r²SCAN + Landauer transport gives nitrogen interstitial impurity at the Σ75 asymmetric boundary in bcc molybdenum ((3 $\bar{4}$ 0)/(2 $\bar{1}$1 10), 52.2° misorientation) (MLIP stability rank 18/147 (rank 1 most stable), solute coverage 0.67 atoms/nm²) (remark: this method missed its lab check on pure metals' clean boundaries) a solute contribution to the specific grain boundary resistance of 0.035 fΩ m², a resistance–area product (RA) of 0.980 fΩ m², a ⟨R⟩ for electrons impinging from the (3 $\bar{4}$ 0) grain of 53.9 %, a ⟨R⟩ for electrons impinging from the (2 $\bar{1}$1 10) grain of 53.2 % and a Landauer conductance per unit area of 0.5467 ×10¹⁵ S/m².